DFT results

- α-cristobalite SiO2(101) with a single-silanol density of 4.9 nm⁻², reaction O-SiH2(NEt2)* + NH2 → O-SiH2(NEtCHMe)* + NH3 (hydrogen abstraction by a radical; following O-H* + SiH2(NEt2)2 → O-SiH2(NEt2)* + HNEt2; the grafted Si is bonded to one O of the surface), cell area 1.63 nm²: transition-state theory on HSE06-D3(BJ)//r2SCAN+rVV10 with a ωB97M-V cluster correction (remark: not checked against measurements; depends by tenths of an eV on whether the radical is hydrogen-bonded; depends on whether the radical takes a hydrogen bond) log10 of the barrier-crossing rate in s⁻¹ per vacant site from the gas phase at 100 °C and 1 Torr 0.8, log10 of the barrier-crossing rate in s⁻¹ per vacant site from the gas phase at 200 °C and 1 Torr 1.4, log10 of the barrier-crossing rate in s⁻¹ per vacant site from the gas phase at 300 °C and 1 Torr 1.9, log10 of the barrier-crossing rate in s⁻¹ per vacant site from the gas phase at 400 °C and 1 Torr 2.2